At the PBEsol level, the band of the skeletal bend at CH bonded to two C (mixed with the C-C stretch of CH bonded to two C; bend of CH bonded to two C; the highest in wavenumber of 4 such; one mode per cell) at the reacting site after the step O-H* + SiPh(OMe)3 → O-SiPh(OMe)2* + MeOH on hydroxyl-terminated α-Al2O3(0001) (15.3 μ-OH/nm²) (supercell cross-section 1.4 nm²) (remark: such values missed their lab check in r2SCAN+rVV10; the product may have lower forms) shows a harmonic vibrational frequency of 1029 cm⁻¹.
According to RPBE//r²SCAN+rVV10, the reaction I(g) → I(surface) on Al(100) slab, initially bare, with I surface coverage of 6.3 atoms per square nanometre (1.27 nm^2 surface supercell) (remark: r2SCAN+rVV10 missed its lab check; a rebuilt layer, which a real surface needn't reach) has a mean energy change of the reaction on going from zero to this coverage of -2.07 eV.
According to r2SCAN, oxygen replacing carbon at the Shockley partial of 30° character in C [Fd-3m, cubic] (Burgers vector 1/6⟨112⟩, line along ⟨110⟩, glide plane (111), core structure: glide set, with its core atoms paired along the line, one defect per 10.1 Å of line) (remark: this method missed its lab check in Si) has a defect–dislocation binding energy at E_F = E_V + 0.07 eV, positive for attraction of 3.05 eV and a defect–dislocation binding energy at E_F = E_V + 4.16 eV, positive for attraction of 3.91 eV.
According to r2SCAN, Si on Sb's site in zinc-blende GaSb [F-43m] (charge -1, atom: Ga with 1 Si at 2.43 Å and 3 Sb at 2.68 to 2.69 Å, 2.4 Å from the defect) has a QTAIM atomic charge of Ga in the ground state of 0.27 e and a shift in the QTAIM atomic charge of Ga from its value in the defect-free crystal of -0.04 e.